CO2 adsorbed on α-cristobalite SiO2(101) with 4.9 Si-CH3 per nm², non-dissociative adsorption, θ = 0.61 nm⁻²
functional: r²SCAN+rVV10
remark: at best metastable, as a reacted form is lower in r2SCAN+rVV10
shortest non-bonded adsorbate C to surface O distance: 2.93 Å
largest Δd(C-O) on adsorption: 0.001 Å